DFT results

* VNiSi (vanadium nickel silicide) (P$\bar{6}$2m): PBE (remark: not the ground state) lattice constant a 5.969 Å, lattice constant c 3.590 Å
* tin(IV) sulfide (SnS$_2$) (I4$_1$/amd), Se$_{S}$, 1/16 substitution: PBEsol lattice constant a 7.348 Å, lattice constant c 10.38 Å, mean distance from the doped site to its 3 nearest neighbours 2.688 Å, change in volume per atom 0.907 %
* hollandite Ir$_4$KO$_8$ (I4/m), F$_{O}$ (site 2 of 2), x_F = 6.25%: PBE lattice constant a 10.09 Å, lattice constant c 3.210 Å, mean distance from the doped site to its 3 nearest neighbours 2.280 Å, change in volume per atom 0.143 %
* L12 FeNi$_3$, Zn$_{Fe}$, x_Zn = 25%: PBEsol lattice constant a 3.492 Å, mean distance from the doped site to its 12 nearest neighbours 2.490 Å, change in volume per atom 0.463 %
* Ge$_2$Si$_3$C$_3$Sn$_2$ (P3m1): r2SCAN lattice constant a 3.600 Å, lattice constant c 14.94 Å
* ordered BaZr$_{0.5}$Ti$_{0.5}$O$_3$ (Fm$\bar{3}$m), Nb$_{Ti}$, 1/4 substitution: PBEsol lattice constant a 8.172 Å, mean distance from the doped site to its 6 nearest neighbours 1.991 Å, change in volume per atom 1.120 %
* ordered AlTe$_{0.25}$Se$_{0.5}$S$_{0.25}$ (P3m1), Br$_{Se}$ (site 2 of 2), 1/8 substitution: PBE+D3(BJ) lattice constant a 3.774 Å, lattice constant c 16.36 Å, mean distance from the doped site to its 3 nearest neighbours 2.722 Å, change in volume per atom 0.157 %
* IrPtSi$_2$ (iridium platinum silicide) (P2$_1$/m), Ga$_{Si}$ (6-fold site), x_Ga = 12.5%: PBE lattice constant a 5.516 Å, lattice constant b 3.526 Å, lattice constant c 6.192 Å, mean distance from the doped site to its 6 nearest neighbours 2.582 Å, change in volume per atom 0.865 %
* ordered NbS$_{1.5}$Se$_{0.5}$ (P3m1): PBE+D3(BJ) lattice constant a 3.335 Å, lattice constant c 24.23 Å
* B1 lead(II) telluride, Bi$_{Te}$, 1/16 substitution: PBEsol lattice constant a 6.421 Å, mean distance from the doped site to its 6 nearest neighbours 3.186 Å, change in volume per atom -0.498 %
* wurtzite aluminum arsenide: PBEsol lattice constant a 4.008 Å, lattice constant c 6.587 Å, density 3.692 g/cm³, mean distance to the nearest neighbour 2.457 Å, shortest distance between two atoms 2.457 Å; vs experimental value: AlAs (zincblende, F-43m): density = 3.76 g/cm³
* InAl2N3 (P63mc), O substituting for N (next to 1 Al and 3 In), 1 in 18: PBEsol lattice constant a 3.228 Å, lattice constant c 16.05 Å, mean distance from the doped site to its 4 nearest neighbours 2.083 Å, change in volume per atom 0.050 %
* CuGa₂SiN₄ (P6̄m2), Sb substitutional on Si (Sb_Si), 1 in every 4 substituted: PBEsol lattice constant a 3.231 Å, lattice constant c 9.412 Å, mean distance from the doped site to its 5 nearest neighbours 2.059 Å, change in volume per atom 3.361 %
* δ3-molybdenum mononitride, O$_{N}$ (site 2 of 2), x_O = 12.5%: PBEsol lattice constant a 5.668 Å, lattice constant c 5.667 Å, mean distance from the doped site to its 6 nearest neighbours 2.216 Å, change in volume per atom 0.343 %
* nickel monoaluminide (NiAl) (R$\bar{3}$m): PBE lattice constant a 2.732 Å, lattice constant c 11.70 Å, density 5.643 g/cm³, mean distance to the nearest neighbour 2.508 Å, shortest distance between two atoms 2.508 Å; vs experimental value: NiAl (Pm-3m): density = 5.86 g/cm³
* Ge$_2$SiC (P3m1), Al$_{Si}$ (next to 4 C), 1/8 substitution: PBEsol lattice constant a 3.498 Å, lattice constant c 12.08 Å, mean distance from the doped site to its 4 nearest neighbours 2.135 Å, change in volume per atom 0.074 %
* β-silicon nitride, C$_{N}$ (site 1 of 2), 1/24 substitution: PBE lattice constant a 7.707 Å, lattice constant c 2.922 Å, mean distance from the doped site to its 3 nearest neighbours 1.819 Å, change in volume per atom 0.954 %
* Co$_2$NiSi$_6$ (cobalt nickel silicide) (C2/m), Zn$_{Ni}$, 1/4 substitution: PBE lattice constant a 5.409 Å, lattice constant b 5.407 Å, lattice constant c 8.541 Å, mean distance from the doped site to its 8 nearest neighbours 2.464 Å, change in volume per atom 1.736 %
* intermetallic Ru$_2$Al$_3$ (I4/mmm), Zn$_{Al}$ (next to 6 Al and 8 Ru), 1/15 substitution: r2SCAN lattice constant a 3.084 Å, lattice constant c 14.22 Å, mean distance from the doped site to its 14 nearest neighbours 2.793 Å, change in volume per atom 0.109 %
* Zr$_5$Al$_2$C$_3$ (zirconium aluminum carbide) (C2/m), W$_{Zr}$ (site 3 of 3), 1/15 substitution: PBEsol lattice constant a 5.688 Å, lattice constant b 3.283 Å, lattice constant c 17.04 Å, mean distance from the doped site to its 3 nearest neighbours 2.128 Å, change in volume per atom -2.290 %
* hexagonal tungsten disilicide: PBE lattice constant a 4.615 Å, lattice constant c 6.646 Å; vs experimental value: a = 4.614, c = 6.414 Å (hexagonal)
* zirconium cobalt hydride (ZrCoH$_3$) (Cmcm), Ni$_{Co}$, x_Ni = 25%: PBEsol lattice constant a 3.507 Å, lattice constant b 10.31 Å, lattice constant c 4.238 Å, mean distance from the doped site to its 4 nearest neighbours 1.726 Å, change in volume per atom 0.403 %
* Al$_4$HfZrC$_5$ (aluminum hafnium zirconium carbide) (R3m), Sn$_{Al}$ (site 1 of 4), 1/12 substitution: PBEsol lattice constant a 3.339 Å, lattice constant c 41.06 Å, mean distance from the doped site to its 4 nearest neighbours 2.133 Å, change in volume per atom 1.881 %
* SrLiSn (P63/mmc), In substituting for Sn, 8.33% In: PBEsol lattice constant a 5.073 Å, lattice constant c 14.80 Å, mean distance from the doped site to its 3 nearest neighbours 2.964 Å, change in volume per atom 0.305 %